[r²SCAN+rVV10] monoclinic CdCu2GeS3Se [Cm]: electron band mass = 0.11 mₑ
[r²SCAN+D3(BJ)] HfZr2TiS8 [Pm], sheet, 1 layer: electron band mass = 0.62 mₑ
[LDA] monoclinic Cd2PbSeTe2 [Cm]: electron band mass = 0.30 mₑ
[r2SCAN] tetragonal AlHg2CuS4 [I-4]: electron band mass = 0.11 mₑ
[LDA] monoclinic GaAl3In6P10 [C2]: electron band mass = 0.09 mₑ
[MVS] rhombohedral MgPSe3 [R-3] (remark: doubtful: differences from other cells or methods may come from unequal k-meshes, smearings or other settings): electron band mass = 0.65 mₑ
[r2SCAN] monoclinic Al4Te3SSe2 [Cm]: electron band mass = 0.41 mₑ
[mBEEF] monoclinic HgAgRbTe2 [C2/m] (remark: doubtful): electron band mass = 0.22 mₑ
[r2SCAN] cubic RhZrAs [F-43m]: electron band mass = 0.37 mₑ
[r²SCAN+D3(BJ)-ATM] rhombohedral cadmium iodide (CdI2) [R-3m], two-dimensional crystal, thickness of 4 layers: electron band mass = 0.54 mₑ
[r²SCAN+D3(BJ)-ATM] monoclinic Sr2ZnNBi [P21/m]: electron band mass = 0.64 mₑ
[mBJ] SnGeS2Se2 [P222]: electron band mass = 0.71 mₑ
[r²SCAN+D3(BJ)-ATM] tetragonal Sc2Sr2BaO6 [I4/mmm]: electron band mass = 1.06 mₑ
[HSE12s] Li2TeI6 [R-3], sheet, 2 layers (remark: doubtful): electron band mass = 3.85 mₑ
[PBEsol] orthorhombic LiSb3O4Cl2 [Amm2] (remark: doubtful): electron band mass = 0.56 mₑ
[rev-vdW-DF2] orthorhombic ordered Sn1.5Ge1.5N4 [Imm2]: electron band mass = 0.14 mₑ
[PBEsol] rutile-type zirconia [P42/mnm] (remark: doubtful): electron band mass = 0.78 mₑ
[r2SCAN] tetragonal hafnium germanate (HfGeO4) [P-421m]: electron band mass = 0.47 mₑ
[AK13] Li2SOH2 [Pmn21]: electron band mass = 0.95 mₑ
[BEEF-vdW] monoclinic Sr2SeH2 [C2/m]: electron band mass = 0.44 mₑ
[HISS] monoclinic Al3In2P2As3 [C2]: electron band mass = 0.33 mₑ
[r2SCAN] orthorhombic In2Al3P2Sb3 [Imm2] (remark: doubtful): electron band mass = 0.19 mₑ
[PBEsol] monoclinic SnBa2Te3 [C2/c] (remark: doubtful): electron band mass = 0.24 mₑ
[r2SCAN] tetragonal GaAlAgLiS4 [I-4]: electron band mass = 0.29 mₑ
[PBEsol] monoclinic BiLaCs2Se4 [P2/m]: electron band mass = 0.31 mₑ
[PBEsol] orthorhombic PdTl2ClBr3 [Amm2]: electron band mass = 0.65 mₑ
[r2SCAN] AgTaSeS2 [Cmcm] (remark: doubtful: the gap is so narrow that the bands may be inverted): electron band mass = 0.42 mₑ
[rev-vdW-DF2] orthorhombic PtNa2S2 [Immm] (remark: doubtful): electron band mass = 0.40 mₑ
[PBEsol] trigonal Zn2CdMgTe4 [P3m1]: electron band mass = 0.10 mₑ
[HSE06] triclinic SnCd2SeS3 [P1]: electron band mass = 0.21 mₑ
[r2SCAN] triclinic AlScGa2In4O12 [P1]: electron band mass = 0.27 mₑ
[TASK] orthorhombic ordered Sn0.75Ge0.25Se [Cmc21]: electron band mass = 0.23 mₑ